DFT results

Within r2SCAN with half a core hole, an O atom (of a hydroxyl; neighbours In at 2.14 Å (which has 6 O), Zn at 2.21 Å (6 O); H at 0.981 Å; 0.98 Å from the defect) at interstitial H (charge +1; as a hydroxyl; nearest metals Zn at 2.5 Å, Zn at 2.5 Å, In at 2.6 Å, In at 2.8 Å and In at 3.1 Å) in amorphous InGaZnO4 (1 eV line broadening, absolute energy scale set by the measured peak of ZnO) (remark: not checked against measurements; a learned potential made the glass; includes a lasting rearrangement of the glass) is found to have a peak cross-section of the O K-edge absorption (1st of 3 peaks) of 0.57 Mb, a peak cross-section of the O K-edge absorption (2nd of 3 peaks) of 0.70 Mb and a peak cross-section of the O K-edge absorption (3rd of 3 peaks) of 1.40 Mb.